Simulation summary

formula; space group; case; measured; theory; remark; result
Sc3AlO; Pm-3m; -; -; HSE06 hybrid DFT; -; density of states within about 0.4 eV of the Fermi energy 0.556 states/eV per atom
BaAl2S4; I422; (100) surface, 3.8 Å film; -; DFT (PBEsol); -; γ_surf 0.3 J/m2
ZrIrP; P-62m; (10-10) surface, 11.0 Å film; -; r²SCAN+SOC; doubtful: it includes the strain energy of another functional's geometry; γ_surf 2.1 J/m2
ZrPtSe2Te2; P3m1; neutral vacant zirconium site (Va_Zr) (next to 3 Se and 3 Te), periodic cell with 36 atoms; -; optB88-vdW; -; density of states within about 0.4 eV of the Fermi energy 0.342 states/eV per atom
YMn3Ga4O12; Im-3; -; -; SevenNet-0 (machine-learned potential); not the ground state; "Poisson's ratio (Hill) 0.300; speed of sound (longitudinal, polycrystalline) 7.058 km/s; isotropic aggregate VS 3.775 km/s; Debye temperature from elastic constants 575.9 K"
Ba2ScO4; I4/mmm; -; -; r²SCAN+rVV10; -; ΔEf -3.1 eV/atom
Ni5Ru3; Amm2; -; -; WC; doubtful: it includes the strain energy of another functional's geometry; ΔEf 0.1 eV/atom
Zr4FeCu3; P4/mmm; (110) surface, 6.8 Å thick film; -; EAM (force field); -; γ_surf 2.1 J/m2
AsSe2; C2/m; 2D sheet, number of layers: 3; -; rVV10; -; cleaving energy 0.4 J/m2
Hf2Pt3Ni3; Pmmm; -; -; DFT (PBEsol); doubtful: the average over energy may be far from the value at the Fermi level itself, and can even change the other way; density of states within about 0.4 eV of the Fermi energy 0.256 states/eV per atom
Mn4AuC2As; P-6m2; -; -; PBEsol+DMFT; -; "maximum long-time d-shell magnetic moment in the paramagnetic phase 2.456 μ_B; largest instantaneous d-shell moment m_inst 2.914 μ_B"
MnRhCoGa; F-43m; (110) surface, 6.2 Å thick film; -; PBEsol+DMFT; -; "maximum long-time d-shell magnetic moment in the paramagnetic phase 3.834 μ_B; largest instantaneous d-shell moment m_inst 3.945 μ_B"
L12 TiPd3; -; substitutional niobium on the titanium site (Nb_Ti), substitution level 1/8; -; HSE12s; doubtful; density of states within about 0.4 eV of the Fermi energy 0.652 states/eV per atom
Cu3AgCd2Ge2Se4Te4; P1; -; -; r2SCAN meta-GGA; -; enthalpy of mixing ΔH_mix from the C2 end members Ag2CdGeSe2Te2 and Cu2CdGeSe2Te2 3.249 meV/atom
LaAu7Zn5; C2; substitutional platinum on the gold site (Pt_Au) (next to 9 Au, 1 La and 4 Zn), substitution level 1/14; -; EV93; -; density of states within about 0.4 eV of the Fermi energy 0.347 states/eV per atom
HfSn2PtSe8; -; substitutional antimony on the tin site (Sb_Sn) (site 2 of 2) in a sheet, substitution level 1/6; -; BEEF-vdW; doubtful: it includes the strain energy of another functional's geometry; ΔE_sub 0.7 eV
Pt4Pd5In4; P-1; substitutional tin on the indium site (Sn_In) (site 2 of 2), substitution level 1/8; -; r2SCAN meta-GGA; -; density of states within about 0.4 eV of the Fermi energy 0.416 states/eV per atom
Ta3Fe3Co5Sn; Cm; -; -; DFT (PBEsol); -; "density ρ 12.40 g/cm^3; mean NN distance 2.467 angstrom; lattice parameter along the a axis 8.124 angstrom; b-axis lattice constant 4.789 angstrom; c-axis lattice parameter 8.237 angstrom; lattice angle β of the conventional cell 110.1 °"
rock-salt GaTe; Fm-3m; Co substituting for Ga, 1 in 16; -; r2SCAN meta-GGA; -; density of states within about 0.4 eV of the Fermi energy 0.382 states/eV per atom
Pb3O4 (lead(II,IV) oxide); Pbam; substitutional thallium on the lead site (Tl_Pb) (site 1 of 2), dopant: Tl, 16.7%; undoped Pb3O4 (red lead, P42/mbc): band gap 2.25 eV; HSE06 hybrid DFT; -; "computed max. energy gap near EF 1.368 eV; computed energy gap between occupied and unoccupied states 0.000 eV"
B6C; R-3m; substitutional gallium on the carbon site (Ga_C), substitution level 1/8; -; mBEEF; -; density of states within about 0.4 eV of the Fermi energy 0.066 states/eV per atom
ordered CsCl0.75Br0.25; I4/mmm; -; -; r2SCAN meta-GGA; -; conduction-band effective mass 0.41 mₑ
Sc7Co2S2; Imm2; (010) surface, 20.3 Å thick film; -; DFT (PBEsol); -; γ_surf 2.0 J/m2
Sc4AgZn2Al; R-3m; -; -; r²SCAN+SOC; -; density of states within about 0.2 eV of the Fermi energy 0.653 states/eV per atom